Al(OH)$_2$(H$_2$O)–AsH$_2$ + H2O (aqueous Al–As cleavage, AlAs cluster model), 3 extra explicit H2O, pure water, hydrolysis reaction | PBE0-D3(BJ)/SMD//B3LYP-D4 (remark: this method missed its lab check; includes the metal's uptake of water; the metal may hold too few waters) | Gibbs energy of the reactant complex relative to the separated reactants (25 °C): -21.7 kJ/mol | Gibbs energy of the first transition state relative to the separated reactants (Al-As breaks, 25 °C): 20.3 kJ/mol | Gibbs energy of the intermediate relative to the separated reactants (with the bond broken and no new group other than water on the metal, 25 °C): 6.0 kJ/mol | Gibbs energy of the product complex relative to the separated reactants (25 °C): -78.2 kJ/mol
surface reaction BH$_3$* → BH$_2$* + H* over Ir(111) in the presence of 3.1 adsorbed acac groups per nm², 1.61 nm² cell, acac: acetylacetonate | optB88-vdW//rev-vdW-DF2 (remark: the same calculation in rev-vdW-DF2 missed its lab check on clean surfaces' barriers; the layer has a lower arrangement that the search missed; the search may have missed a lower arrangement of the layer; no saddle was found on the path; the clean surface's cell may differ in width; the clean surface's value is doubtful; further bonds break past the saddle; the top lies below the separated reactants or products) | energy of the proposed path's top less that on the clean surface, both relative to the gas: 0.43 eV
non-crystalline As$_2$Se$_3$, one CH4 molecule, at one cell's bottleneck, in a ring of 6 As and 5 Se atoms, centred 2.08 Å from the nearest atom of the undisturbed glass, closest contact H to As 2.60 Å | PBE0-D3(BJ) on r2SCAN+rVV10 geometries (remark: not checked against measurements; a learned potential made the glass; one of the path's saddles is unconfirmed, so the barrier may be too low; a lower path may be missing) | barrier to permeation (highest point of the easiest path through the glass, relative to the free gas): 1.11 eV | barrier to diffusion (highest point of the easiest path through the glass, relative to the lowest site): 1.24 eV
intermediate in the aqueous oxidation of the Si-H bond of Si(SiH3)F2-H (a cluster model of silicon) by H2SO5, 3 further explicit waters, etchant at 1 mol/L, its parts already together, multistep oxidation; at this point: adduct | B3LYP-D4/C-PCM | Si-H distance (bond to the leaving group): 1.485 Å | Si-O distance (new bond): 1.915 Å | angle between the new bond and the bond to the leaving group: 79 degrees
gas-phase proton-transfer reaction Zr(NH$_2$)Cl$_3$ + NH$_3$ → Zr(NH$_2$)$_2$Cl$_2$ + HCl | transition-state theory with Eckart tunneling on PBE0-D3(BJ)//ωB97X-D3(BJ) (remark: the same calculation in ωB97M-V missed its lab check on rates; a lower saddle may exist) | log10 of the rate constant in cm³ molecule⁻¹ s⁻¹ (100 °C, high-pressure limit): -25.2 | log10 of the rate constant in cm³ molecule⁻¹ s⁻¹ (200 °C, high-pressure limit): -22.8 | log10 of the rate constant in cm³ molecule⁻¹ s⁻¹ (300 °C, high-pressure limit): -21.1 | log10 of the rate constant in cm³ molecule⁻¹ s⁻¹ (400 °C, high-pressure limit): -20.0
amorphous In-Zn oxide (In:Zn = 5:1), O atom (neighbours In at 2.12 Å (which has 5 O), In at 2.19 Å (4 O), In at 2.33 Å (5 O), Zn at 2.37 Å (4 O); 2.43 Å from the defect) at an O vacancy (charge +2; the missing O was bonded to 3 In; nearest metals In at 2.3 Å, In at 2.5 Å, In at 2.8 Å, In at 3.2 Å and In at 3.2 Å) | r2SCAN with half a core hole (remark: such values missed their lab check; a learned potential made the glass) | shift of the onset of the O K-edge absorption (relative to the same atom without the defect): 0.15 eV | shift of the centroid of the O K-edge absorption (relative to the same atom without the defect): -0.48 eV
zinc-blende InP, substitutional Be impurity at the In site adjacent to a substitutional Se impurity at the P site, charge 0, C3v symmetry, local vibrational mode: the highest of 4, 2-fold degenerate | PBEsol at r2SCAN's lattice | harmonic wavenumber (64-site cell, one k-point): 487 cm-1
unpassivated Si(111) surface in the 2×2 adatom–rest-atom structure, Cl atom (in ClMoO2; bonded to Mo) of reacted MoO2Cl2 (split into ClMoO2 (on Si) and Cl (on Si)), at a coverage of 0.65/nm² | r2SCAN on r2SCAN+rVV10 geometries (remark: the real surface's full reconstruction is left out; other products may be lower) | Bader charge of Cl (ground state): -0.52 e | Bader charge of Cl (with the core hole, counting its charge): 0.06 e | adsorbate's gain of Bader electrons with the core hole (which overstates the charge transfer): 0.47
the reaction CCO* → CO* + C* on Mo(321) precovered with 18.9 O per nm², 1.11 nm² cell | r2SCAN+rVV10//rev-vdW-DF2 (remark: not checked against measurements; the surface itself rearranges; the layer rearranges into a lower form than its reference; an adsorbed state may be short-lived; the layer rearranges into a higher form than its reference, and a lower one may exist; the layer has a lower arrangement that the search missed; may include a further rebuilding of the surface) | reaction energy (each species adsorbed separately): -1.85 eV
amorphous Ga-Zn oxide (Ga:Zn = 1:5), Zn atom (bonded to 4 O at 1.89 to 1.99 Å), defect-free, quenched sample 6 | HSE06 on r2SCAN geometries (remark: such values missed their lab check; a learned potential made the glass) | quadrupole coupling C_Q of ⁶⁷Zn: 17.8 MHz
clean Al(111), ordered monolayer of the carboxylic acid C13H10O2 (R-COOH → RCOO* + ½ H2, R = biphenyl-4-yl), molecular coverage 4.84 nm⁻², 2 per periodic cell | rev-vdW-DF2 (remark: not checked against measurements) | work function of the uncoated surface: 4.24 eV
non-crystalline SrTiO$_3$, reaction Ti-O + NH3 → Ti-NH2 + H-O of one molecule with one Ti-O bond, at one 1.92 Å bond picked as typical, with the attacked Ti bonded to 5 O, and the leaving O to 3 Ti and 2 Sr at angles of 84°, 92°, 102° and 114° to the bond | rev-vdW-DF2 on r2SCAN+rVV10 geometries (remark: barely checked against measurements; a learned potential made the glass; other bonds change too; probably about 0.2 eV too low, to judge by coupled cluster on molecules; the search is unsure in glasses with a metal; the attacked bond doesn't fully break) | transition-state energy (relative to the free gas and the empty glass): 2.26 eV
β-Si$_3$N$_4$, substitutional B impurity at the Si site adjacent to a substitutional Mg impurity at the Si site, lowest formation energy configuration for each q | HSE06 (remark: the supercell may bias an open shell's anisotropy; not checked against measurements) | slope of the formation energy with tensile biaxial strain in the (001) plane (charge -2, Fermi level at the valence band top): -73 meV/% | slope of the formation energy with tensile strain under uniaxial stress along [100] (charge -2, Fermi level at the valence band top, minimum over orientations): -70 meV/% | slope of the formation energy with tensile strain under uniaxial stress along [100] (charge -2, Fermi level at the valence band top, maximum over orientations): 25 meV/%
amorphous Ga$_2$O$_3$ (a-Ga$_2$O$_3$), O atom (bonded to 3 Ga; 3.80 Å from the defect) at interstitial H (charge +1; as a hydroxyl; nearest metals Ga at 2.4 Å, Ga at 2.5 Å, Ga at 2.8 Å, Ga at 3.0 Å and Ga at 3.1 Å) | r²SCAN (remark: such values missed their lab check; a learned potential made the glass; includes a lasting rearrangement of the glass) | quadrupole coupling C_Q of ¹⁷O: 5.61 MHz | field-gradient asymmetry η: 0.54
ScAl [Pm$\bar{3}$m], substitutional Mn impurity at the Sc site | r²SCAN (remark: not checked against measurements) | solution energy (against bulk Mn and bulk Sc): 0.70 eV
one F atom replacing one O atom in amorphous Ga-Zn oxide (Ga:Zn atomic ratio 1:2), O site with Ga–O = 1.87 Å and Zn–O = 1.99, 2.20, 2.21 Å before defect formation | HSE06 (remark: a learned potential made the glass; not checked against measurements; one site in one model) | Fermi level, counted upwards from the conduction band minimum, at which the ion takes two electrons and parts into a neutral O vacancy and a distant ion (charge +1): 0.03 eV
reaction of SiF$_3$(SiH$_2$CH$_3$) with H$_2$O in water to give SiH$_3$(CH$_3$) and SiF$_3$(OH), undissociated solutes at 1 mol L⁻¹ in pure water, no explicit solvent molecules | r2SCAN-D4/SMD//B3LYP-D4 (remark: checked against only a few measurements) | Gibbs energy of reaction at 25 °C: -117.2 kJ/mol
TaN(100) (cubic, clean, distorted), surface N atom (bonded to 2 Ta, and to C of the adsorbate; 0.8 Å above the adsorbate-free surface's top heavy atom) beside reacted CF (split into C (on N and Ta) and F (on Ta)), at a coverage of 0.65/nm² | PBEsol ΔSCF on r2SCAN+rVV10 geometries (remark: its lab check passed, but had no case like this; the thin slab distorts; the surface is metastable, as it has a lower form; the slab is probably too thin, so it may be 0.4 eV off; other products may be lower) | core-level N 1s binding energy (from the Fermi level, calibrated to one measured line): 397.48 eV | core-level N 1s binding-energy shift (relative to the substrate's own line): -1.16 eV
amorphous ternary oxide containing indium and zinc in a mole ratio of 1 to 3, In atom (bonded to 5 O; 3.13 Å from the defect) at interstitial H (charge -1; as H on metal; nearest metals Zn at 1.6 Å, Zn at 1.7 Å, In at 3.0 Å, Zn at 3.0 Å and In at 3.1 Å) | HSE06 on r2SCAN geometries (remark: such values missed their lab check, which had only other elements; a learned potential made the glass; the structure isn't a minimum in HSE06; usually not the lowest form at this charge) | quadrupole coupling C_Q of ¹¹⁵In: -188 MHz
clean W(110), surface W atom (bonded to 10 W, and to O of the adsorbate; 0.2 Å above the adsorbate-free surface's top heavy atom) beside reacted WOCl4 (split into ClOW (on W) and 3 × Cl (on W)), at a coverage of 0.88/nm² | r2SCAN ΔSCF on r2SCAN+rVV10 geometries (remark: its lab check passed, but had no case like this; other products may be lower) | core-level W 4f7/2 binding energy (from the Fermi level, calibrated to one measured line): 31.73 eV | core-level W 4f7/2 binding-energy shift (relative to the substrate's own line): 0.34 eV | initial-state part of the W 4f7/2 shift (relative to the substrate's own line): 0.45 eV | final-state (screening) part of the W 4f7/2 shift (relative to the substrate's own line): -0.11 eV
amorphous 1:3:6 indium-gallium-zinc oxide, O atom (bonded to 4 Zn at 1.87 to 2.10 Å), defect-free, melt-quenched sample 8 | HSE06 on r2SCAN geometries (remark: such values missed their lab check; a learned potential made the glass; the sign means little, as η is near 1) | quadrupole coupling C_Q of ¹⁷O: -2.45 MHz
perovskite-structured BiAlO$_3$, unstressed R3c structure, pseudo-cubic axes ordered a ≤ b ≤ c | LDA (remark: the same calculation in r2SCAN+rVV10 missed its lab check; the cell is polar, so this may be a frozen ferroelectric's response) | soft-mode share of the ionic permittivity along b: 0.27 | soft-mode share of the ionic permittivity along c: 0.27
Cl adatom adsorbed above the outer S atomic plane of free-standing monolayer Janus 2H-MoSSe | rev-vdW-DF2 (remark: such values missed their lab check) | transition level above valence band (+1/0): 0.34 eV | transition level below conduction band (+1/0): 1.28 eV | transition level relative to the vacuum level (+1/0): -5.53 eV | transition level above valence band (0/-1): 1.10 eV | transition level below conduction band (0/-1): 0.51 eV | transition level relative to the vacuum level (0/-1): -4.76 eV
wurtzite GaN [P63mc], Os on Ga's site, charge +3, spin 1, about C3v symmetry, nucleus: Os with 4 N at 1.86 to 1.88 Å, part of the defect and with the most spin | DD-PBE0 on HSE06 geometries (remark: transition-metal guests' couplings missed their lab check; the orbital term is left out, and may be large; the isotropic part lacks core polarization) | axial ¹⁸⁹Os hyperfine coupling b (A∥ = a + 2b): 5.46 MHz
forward reaction of the aqueous equilibrium SiF$_3$(Si(GeH$_3$)$_2$(SiH$_3$)) + H$_2$O ⇌ SiF$_3$(OH) + SiH(GeH$_3$)$_2$(SiH$_3$), undissociated solutes at 1 mol L⁻¹ in pure water, no explicit solvent molecules | ωB97M-V/C-PCM//B3LYP-D4 (remark: checked against only a few measurements) | Gibbs energy of reaction at 25 °C: -112.5 kJ/mol
Ti_4/CoSi$_2$(111) (bare, Si-Co-Si-terminated), lowest-energy geometry found, no chemical reaction with the support | r2SCAN+rVV10 (remark: this method missed its lab check; the flat form isn't level) | binding energy per atom against isolated adatoms (positive if bound): -1.04 eV | energy per atom relative to the bulk metal: -0.56 eV | binding energy per atom against free atoms (positive if bound): 5.44 eV | energy to split into adsorbed clusters of 2 and 2 atoms: 0.02 eV
OH/m-ZrO$_2$(001) (clean surface), undissociated, 0.93 molecules/nm² | r2SCAN+rVV10 (remark: the surface is metastable, as it has a lower form; a bond of the surface opens) | net Bader charge on the adsorbate: -0.69 e | vacuum level shift on adsorption: -0.03 eV | magnitude of the adsorbate's Hirshfeld spin moment: 0.05 μB
reaction Mo((CH3)3CN)2(N(CH3)2)2* + H* → Mo((CH3)3CN)2(N(CH3)2)* + HN(CH3)2* on Si-terminated tetragonal MoSi2(112) precovered with 4.8 H per nm², A = 1.65 nm² | rev-vdW-DF2 (remark: this method missed its lab check on clean surfaces' barriers; the surface itself rearranges) | activation barrier from the separately adsorbed reactants: 1.02 eV
NiSi$_2$ [Fm$\bar{3}$m], Sb in solid solution, rich limits from the elemental reference phases or the onset of spontaneous vacancy formation, neglecting secondary compound phases | optB86b-vdW on r2SCAN geometries (remark: not checked against measurements) | equilibrium activation energy of diffusion as an interstitial, from its most stable site (Ni-rich): 5.60 eV | equilibrium activation energy of diffusion as an interstitial, from its most stable site (Si-rich): 5.11 eV
bare α-Al2O3(0001), surface Al atom (bonded to 3 O, and to F of the adsorbate; 0.4 Å above the adsorbate-free surface's top heavy atom) beside intact adsorbed SiF2, coverage 0.73 per nm² | r2SCAN+rVV10 (remark: partly dissociated, with a bond stretched by over 18%; at best metastable, as a reacted form is lower) | shortest bond length Al-O: 1.70 Å | longest bond length Al-O: 1.81 Å | bond length Al-F (to the adsorbate): 1.81 Å
substitutional defect Re_In in an unsupported InSe sheet one monolayer thick | r2SCAN+rVV10 | most stable charge with Fermi level in mid gap: 0.00 e
α-cristobalite SiO$_2$(101) surface with 4.9 single silanol groups per nm², band of the rock of CH3 bonded to C (the lower in wavenumber of 2 such; 2 modes per cell) at the reacting site after the step O-H* + Hf(MeCp)2Me(OMe) → O-Hf(MeCp)2Me* + MeOH, simulation cell of 1.6 nm² | r2SCAN+rVV10 (remark: not checked against measurements; the product may have lower forms) | infrared intensity (per cell, field normal to the surface): 1.6 km/mol